Calculations on an ordered monolayer of the phosphonic acid C8H19O3P (R-PO(OH)2 → RPO3* + H2, R = octyl) on (111) face of bare aluminum (4.84 molecules per nm², 1 per cell) with optB88-vdW on rev-vdW-DF2 geometries (remark: this kind of calculation missed its lab check; such changes were mostly too negative; noisy by about 0.05 eV; a thicker slab binds a little more weakly; the molecules pull a cation off the surface, and may etch it) yield a change in work function on coating of -1.76 eV. Calculations on an ordered monolayer of the amine C18H39N (R-NH2 → RNH2*, R = octadecyl) on bare Cu(110) (3.72 molecules per nm², 1 per cell) with BEEF-vdW on rev-vdW-DF2 geometries (remark: this kind of calculation missed its lab check; such changes were mostly too negative; a thicker slab binds a little more weakly) yield a change in work function on coating of -2.18 eV. With r2SCAN+rVV10 on rev-vdW-DF2 geometries, we obtain for an ordered monolayer of the sulfonic acid C12H26O3S (R-SO3H → RSO3* + H*, R = dodecyl, H* on a surface anion) on pristine (1-102) face of the α polymorph of Al<sub>2</sub>O<sub>3</sub> (2.74 molecules per nm², 2 per cell) (remark: this kind of calculation missed its lab check; such changes were mostly too negative) a change in work function on coating (the step in the vacuum level, with no band bending) of -0.69 eV. Calculations on an ordered monolayer of the carboxylic acid C12H25NO2 (R-COOH → RCOO* + ½ H2, R = 11-aminoundecyl) on (111) face of bare rhodium (5.36 molecules per nm², 1 per cell) with BEEF-vdW on rev-vdW-DF2 geometries (remark: this kind of calculation missed its lab check; such changes were mostly too negative) yield a change in work function on coating of -1.90 eV. Calculations on an ordered monolayer of the alcohol C18H38O (R-OH → RO* + ½ H2, R = octadecyl) on (110) face of bare tantalum (5.21 molecules per nm², 2 per cell) with optB88-vdW on rev-vdW-DF2 geometries (remark: this kind of calculation missed its lab check; such changes were mostly too negative; noisy by about 0.05 eV) yield a change in work function on coating of -2.51 eV. Calculations on an ordered monolayer of the carboxylic acid C13H26O2 (R-COOH → RCOO* + ½ H2, R = dodecyl) on bare Re(0001) (4.36 molecules per nm², 2 per cell) with optB88-vdW on rev-vdW-DF2 geometries (remark: this kind of calculation missed its lab check; such changes were mostly too negative; noisy by about 0.05 eV) yield a change in work function on coating of -1.67 eV. With optB88-vdW on rev-vdW-DF2 geometries, we obtain for an ordered monolayer of the aminosilane C14H16F17NSi (O-H* + R-SiMe2(NMe2) → O-SiMe2R* + HNMe2, R = 1H,1H,2H,2H-perfluorodecyl) on 4H-SiC(0001) slab whose top Si atoms each carry one OH (3.05 molecules per nm², 1 per cell) (remark: this kind of calculation missed its lab check; on the hexagonally stacked one of this polytype's two terraces; such changes were mostly too negative; the uncoated slab has two close forms, which differ in work function; the reference surface relaxed to a lower form) a change in work function on coating (the step in the vacuum level, with no band bending) of 0.97 eV. Calculations on an ordered monolayer of the thiol C6HF5S (R-SH → RS* + ½ H2, R = pentafluorophenyl) on clean TiN(100) (3.74 molecules per nm², 2 per cell) with rev-vdW-DF2 (remark: this kind of calculation missed its lab check; such changes were mostly too negative) yield a change in work function on coating of 2.62 eV. Calculations on an ordered monolayer of the phosphonic acid C10H6F17O3P (R-PO(OH)2 → RPO3H* + ½ H2, R = 1H,1H,2H,2H-perfluorodecyl) on (111) face of bare palladium (2.54 molecules per nm², 1 per cell) with rev-vdW-DF2 (remark: this kind of calculation missed its lab check; r2SCAN+rVV10's magnetism here may be an artefact; such changes were mostly too negative; without spin, though the layer may be magnetic) yield a change in work function on coating of 0.44 eV. Calculations on an ordered monolayer of the phosphonic acid C7H9O3P (R-PO(OH)2 → RPO3H* + ½ H2, R = benzyl) on (111) face of bare gold (3.92 molecules per nm², 2 per cell) with r2SCAN+rVV10 on rev-vdW-DF2 geometries (remark: this kind of calculation missed its lab check; such changes were mostly too negative; without the herringbone reconstruction) yield a change in work function on coating of -0.53 eV. With optB88-vdW on rev-vdW-DF2 geometries, we obtain for an ordered monolayer of the carboxylic acid C7H6O2 (R-COOH → RCOO* + H*, R = phenyl, H* on a surface anion) on adsorbate-free β-phase Ga<sub>2</sub>O<sub>3</sub>(010) (4.37 molecules per nm², 3 per cell) (remark: this kind of calculation missed its lab check; such changes were mostly too negative) a change in work function on coating (the step in the vacuum level, with no band bending) of -2.16 eV. With r2SCAN+rVV10 on rev-vdW-DF2 geometries, we obtain for an ordered monolayer of the carboxylic acid C12H24O2 (R-COOH → RCOO* + H*, R = undecyl, H* on a surface anion) on bare AlN(10-10) (4.32 molecules per nm², 2 per cell) (remark: this kind of calculation missed its lab check; such changes were mostly too negative) a change in work function on coating (the step in the vacuum level, with no band bending) of -0.55 eV. Calculations on an ordered monolayer of the thiol C12H10S (R-SH → RS* + H*, R = biphenyl-4-yl, H* on a surface anion) on uncovered (110) surface of SnO<sub>2</sub> with the rutile structure (2.33 molecules per nm², 1 per cell) with r2SCAN+rVV10 on rev-vdW-DF2 geometries (remark: this kind of calculation missed its lab check; sensitive to the slab's thickness; such changes were mostly too negative) yield a change in work function on coating (the step in the vacuum level, with no band bending) of -1.26 eV. Calculations on an ordered monolayer of the carboxylic acid C13H26O2 (R-COOH → RCOO* + ½ H2, R = dodecyl) on bare TiC(100) (5.36 molecules per nm², 1 per cell) with rev-vdW-DF2 (remark: this kind of calculation missed its lab check; such changes were mostly too negative) yield a change in work function on coating of -0.37 eV. Calculations on an ordered monolayer of C6H6O (R-OH → RO* + ½ H2, R = phenyl) on (111) face of bare iridium (3.93 molecules per nm², 2 per cell) with rev-vdW-DF2 (remark: this kind of calculation missed its lab check; such changes were mostly too negative; a ring has leant over, and binds through its carbons) yield a change in work function on coating of -1.29 eV. Calculations on an ordered monolayer of the phosphonic acid C6H6F9O3P (R-PO(OH)2 → RPO3H* + ½ H2, R = 1H,1H,2H,2H-perfluorohexyl) on (0001) face of bare cobalt (3.81 molecules per nm², 2 per cell) with rev-vdW-DF2 (remark: this kind of calculation missed its lab check; such changes were mostly too negative) yield a change in work function on coating of -0.32 eV. Calculations on an ordered monolayer of the carboxylic acid C19H38O2 (R-COOH → RCOO* + ½ H2, R = octadecyl) on (110) face of bare tungsten (4.72 molecules per nm², 1 per cell) with BEEF-vdW on rev-vdW-DF2 geometries (remark: this kind of calculation missed its lab check; such changes were mostly too negative; a carboxylate has bent over, and binds through its carbon too) yield a change in work function on coating of -1.06 eV. Calculations on an ordered monolayer of the phosphonic acid C18H39O3P (R-PO(OH)2 → RPO3H* + H*, R = octadecyl, H* on a surface anion) on bare hexagonal La2O3(0001) (3.74 molecules per nm², 2 per cell) with optB88-vdW on rev-vdW-DF2 geometries (remark: this kind of calculation missed its lab check; such changes were mostly too negative; protons moved, so the layer isn't quite the equation's product; includes a rearrangement of the surface) yield a change in work function on coating (the step in the vacuum level, with no band bending) of 0.23 eV. With optB88-vdW on rev-vdW-DF2 geometries, we obtain for an ordered monolayer of the phosphonic acid C4H11O3P (R-PO(OH)2 → RPO3H* + H*, R = butyl, H* on a surface anion) on bare (001) surface of the monoclinic polymorph of ZrO<sub>2</sub> (2.48 molecules per nm², 2 per cell) (remark: this kind of calculation missed its lab check; such changes were mostly too negative; the surface may rebuild to a lower form; protons moved, so the layer isn't quite the equation's product; includes a rearrangement of the surface) a change in work function on coating (the step in the vacuum level, with no band bending) of -1.74 eV. Calculations on an ordered monolayer of the carboxylic acid C12H25NO2 (R-COOH → RCOO* + H*, R = 11-aminoundecyl, H* on a surface anion) on anatase-type TiO<sub>2</sub> with a clean exposed (101) plane (2.58 molecules per nm², 1 per cell) with rev-vdW-DF2 (remark: this kind of calculation missed its lab check; such changes were mostly too negative) yield a change in work function on coating (the step in the vacuum level, with no band bending) of -1.32 eV. Calculations on an ordered monolayer of the carboxylic acid C7HF5O2 (R-COOH → RCOO* + ½ H2, R = pentafluorophenyl) on clean RuAl(110) (3.19 molecules per nm², 2 per cell) with optB88-vdW on rev-vdW-DF2 geometries (remark: this kind of calculation missed its lab check; r2SCAN+rVV10's magnetism here may be an artefact; such changes were mostly too negative; noisy by about 0.05 eV) yield a change in work function on coating of 0.30 eV. With rev-vdW-DF2, we obtain for an ordered monolayer of the carboxylic acid C13H23F3O2 (R-COOH → RCOO* + ½ H2, R = 12,12,12-trifluorododecyl) on bare Pt(111) (4.28 molecules per nm², 2 per cell) (remark: this kind of calculation missed its lab check; such changes were mostly too negative) a change in work function on coating of -0.63 eV. Calculations on an ordered monolayer of the amine C10H6F17N (R-NH2 → RNH2*, R = 1H,1H,2H,2H-perfluorodecyl) on clean NiAl(110) (3.46 molecules per nm², 2 per cell) with BEEF-vdW on rev-vdW-DF2 geometries (remark: this kind of calculation missed its lab check; such changes were mostly too negative) yield a change in work function on coating of -1.40 eV. Calculations on an ordered monolayer of the carboxylic acid C7HF5O2 (R-COOH → RCOO* + H*, R = pentafluorophenyl, H* on a surface anion) on bare monoclinic HfO2(001) (1.9 molecules per nm², 1 per cell) with r2SCAN+rVV10 on rev-vdW-DF2 geometries (remark: this kind of calculation missed its lab check; such changes were mostly too negative; the surface may rebuild to a lower form; the reference surface relaxed to a lower form) yield a change in work function on coating (the step in the vacuum level, with no band bending) of -0.97 eV. With rev-vdW-DF2, we obtain for an ordered monolayer of the alkene C13H24 (Ge-H* + R-CH=CH2 → Ge-CH2CH2R*, R = undec-10-enyl) on dimerized Ge(100)-(2×1) with each dimer atom's dangling bond saturated by one H (3.13 molecules per nm², 1 per cell) (remark: this kind of calculation missed its lab check; such changes were mostly too negative) a change in work function on coating (the step in the vacuum level, with no band bending) of -0.52 eV. With rev-vdW-DF2, we obtain for an ordered monolayer of the thiol C6HF5S (R-SH → RS* + ½ H2, R = pentafluorophenyl) on (111) face of bare silver (2.78 molecules per nm², 1 per cell) (remark: this kind of calculation missed its lab check; without the metal adatoms that real thiolates bind; such changes were mostly too negative) a change in work function on coating of 0.72 eV. With rev-vdW-DF2, we obtain for an ordered monolayer of the alcohol C12H26O (R-OH → RO* + H*, R = dodecyl, H* on a surface anion) on bare tetragonal SrTiO3(001), SrO-ended (3.3 molecules per nm², 1 per cell) (remark: this kind of calculation missed its lab check; such changes were mostly too negative) a change in work function on coating (the step in the vacuum level, with no band bending) of 1.22 eV. With rev-vdW-DF2, we obtain for an ordered monolayer of the carboxylic acid C7H5F9O2 (R-COOH → RCOO* + ½ H2, R = 1H,1H,2H,2H-perfluorohexyl) on (0001) face of bare ruthenium (2.65 molecules per nm², 1 per cell) (remark: this kind of calculation missed its lab check; such changes were mostly too negative) a change in work function on coating of -0.80 eV. Calculations on an ordered monolayer of the sulfonic acid C12H26O3S (R-SO3H → RSO3* + H*, R = dodecyl, H* on a surface anion) on clean RuO<sub>2</sub>(110) (2.55 molecules per nm², 1 per cell) with rev-vdW-DF2 (remark: this kind of calculation missed its lab check; r2SCAN+rVV10's magnetism here may be an artefact; such changes were mostly too negative; without spin, though the layer may be magnetic) yield a change in work function on coating of -1.12 eV.